* double perovskite Ba2CaOsO6: PBEsol+DMFT at 600 K, paramagnetic equal-time local moment from DMFT 2.051 Bohr magnetons, DMFT persistent local moment 1.40 Bohr magnetons, gap in the paramagnetic DMFT spectral function 0.0 eV
* RuNbO4 (I41md): PBEsol+DMFT at 600 K, paramagnetic equal-time local moment from DMFT 1.454 Bohr magnetons, DMFT persistent local moment 0.72 Bohr magnetons, gap in the paramagnetic DMFT spectral function 0.0 eV
* orthorhombic CrZrN2 (Pnma): PBEsol+DMFT at 600 K, paramagnetic equal-time local moment from DMFT 2.515 Bohr magnetons, DMFT persistent local moment 1.81 Bohr magnetons, gap in the paramagnetic DMFT spectral function 0.0 eV
* CeCrN2 (Pnma): PBEsol+DMFT at 600 K with no 4f levels on tetravalent Ce equal-time local moment from DMFT 3.181 Bohr magnetons, DMFT persistent local moment 2.88 Bohr magnetons
* SrReO4 (I41/a): r2SCAN+DMFT at 600 K, paramagnetic equal-time local moment from DMFT 1.644 Bohr magnetons, DMFT persistent local moment 0.74 Bohr magnetons
* bilayer Ruddlesden-Popper Sr3Mo2O7: r2SCAN+DMFT at 600 K, paramagnetic equal-time local moment from DMFT 1.823 Bohr magnetons, DMFT persistent local moment 0.76 Bohr magnetons, gap in the paramagnetic DMFT spectral function 0.0 eV
* tetragonal Ba2NbVO6 (I4/mmm): PBEsol+DMFT at 600 K, paramagnetic equal-time local moment from DMFT 2.151 Bohr magnetons, DMFT persistent local moment 1.91 Bohr magnetons, gap in the paramagnetic DMFT spectral function 0.9 eV
* hexagonal MgTa2N3 (P63/mcm): PBEsol+DMFT at 600 K, paramagnetic equal-time local moment from DMFT 1.54 Bohr magnetons, DMFT persistent local moment 0.00 Bohr magnetons, gap in the paramagnetic DMFT spectral function 0.0 eV
* tetragonal Ti4MoN4 (I4/m): PBEsol+DMFT at 600 K, paramagnetic equal-time local moment from DMFT 1.703 Bohr magnetons, DMFT persistent local moment 0.10 Bohr magnetons, gap in the paramagnetic DMFT spectral function 0.0 eV